Computed values

## amorphous Zn73Hf20Ga7 oxide
r2SCAN+rVV10 results
remark: a learned potential made the glass
density: 6.366 g/cm³
Young's modulus: 96.0 GPa
mean coordination of the cations: 4.53
mean bond length: 2.005 Å
formation energy: -2.13 eV/atom

## glassy Si-doped HfO2 (8 cation % Si)
r2SCAN+rVV10 results
remark: a learned potential made the glass
density: 8.826 g/cm³
Young's modulus: 145 GPa
mean coordination of the cations: 6.14
mean bond length: 2.077 Å
formation energy: -3.66 eV/atom

## glassy hafnium barium titanium aluminum oxide (Hf0.49Ba0.3Ti0.13Al0.08O1.66)
r2SCAN+rVV10 results
remark: a learned potential made the glass
density: 6.778 g/cm³
Young's modulus: 88.5 GPa
mean coordination of the cations: 6.23
mean bond length: 2.313 Å
formation energy: -3.52 eV/atom

## glassy hafnium aluminum zirconium oxide (Hf0.67Al0.27Zr0.06O1.865)
r2SCAN+rVV10 results
remark: a learned potential made the glass
density: 8.027 g/cm³
Young's modulus: 154 GPa
mean coordination of the cations: 6.03
mean bond length: 2.049 Å
formation energy: -3.60 eV/atom

## glassy Te-As-Ge-Si (29 at.% As, 27 at.% Ge and 12 at.% Si, balance Te)
r2SCAN+rVV10 results
remark: a learned potential made the glass
density: 4.981 g/cm³
Young's modulus: 31.7 GPa
mean coordination: 3.08
mean bond length: 2.554 Å
formation energy: 0.0696 eV/atom

## glassy Se-Sb-Ge (23 at.% Sb and 10 at.% Ge, balance Se)
r2SCAN+rVV10 results
remark: a learned potential made the glass
density: 4.813 g/cm³
Young's modulus: 18.0 GPa
mean coordination: 2.55
mean bond length: 2.535 Å
formation energy: -0.156 eV/atom

## amorphous Si75Ca25 oxide
r2SCAN+rVV10 results
remark: a learned potential made the glass
density: 2.552 g/cm³
Young's modulus: 71.4 GPa
mean coordination of the cations: 4.45
mean bond length: 1.872 Å
formation energy: -3.07 eV/atom

## glassy Hf-Ti-Si-Zr-O (cation ratio Hf:Ti:Si:Zr = 55:20:17:8)
r2SCAN+rVV10 results
remark: a learned potential made the glass
density: 6.889 g/cm³
Young's modulus: 132 GPa
mean coordination of the cations: 5.88
mean bond length: 2.020 Å
formation energy: -3.50 eV/atom

## amorphous Si50Ge20Te30
r2SCAN+rVV10 results
remark: a learned potential made the glass
density: 4.096 g/cm³
Young's modulus: 48.5 GPa
mean coordination: 3.40
mean bond length: 2.468 Å
formation energy: 0.119 eV/atom

## glassy Si-Y-O (cation ratio Si:Y = 91:9)
r2SCAN+rVV10 results
remark: a learned potential made the glass
density: 2.534 g/cm³
Young's modulus: 72.7 GPa
mean coordination of the cations: 4.17
mean bond length: 1.703 Å
formation energy: -3.02 eV/atom

## glassy tantalum gallium titanium niobium oxide (Ta0.58Ga0.19Ti0.16Nb0.07O2.23)
r2SCAN+rVV10 results
remark: a learned potential made the glass
density: 6.507 g/cm³
Young's modulus: 98.1 GPa
mean coordination of the cations: 5.40
mean bond length: 1.947 Å
formation energy: -2.90 eV/atom

## glassy aluminum tin indium oxide (Al0.38Sn0.35In0.27O1.675)
r2SCAN+rVV10 results
remark: a learned potential made the glass
density: 5.610 g/cm³
Young's modulus: 128 GPa
mean coordination of the cations: 5.34
mean bond length: 2.009 Å
formation energy: -2.27 eV/atom

## glassy Co-B-Si (29 at.% B and 14 at.% Si, balance Co)
r²SCAN results
remark: a learned potential made the glass
density: 7.315 g/cm³
mean coordination: 11.4
mean bond length: 2.337 Å
formation energy: -0.105 eV/atom

## glassy IZO (Zn:In = 51:49)
r2SCAN+rVV10 results
remark: a learned potential made the glass
density: 6.377 g/cm³
Young's modulus: 102 GPa
mean coordination of the cations: 4.87
mean bond length: 2.081 Å
formation energy: -1.66 eV/atom

## melt-quenched amorphous Ni-Ta-P (28 at.% Ta and 16 at.% P, balance Ni)
r²SCAN results
remark: a learned potential made the glass
density: 11.53 g/cm³
mean coordination: 11.8
mean bond length: 2.603 Å
formation energy: -0.361 eV/atom

## amorphous 46.3In2O3-38.9Ga2O3-14.8GeO2 (mol%)
r2SCAN+rVV10 results
remark: a learned potential made the glass
density: 6.080 g/cm³
Young's modulus: 109 GPa
mean coordination of the cations: 5.18
mean bond length: 2.036 Å
formation energy: -1.88 eV/atom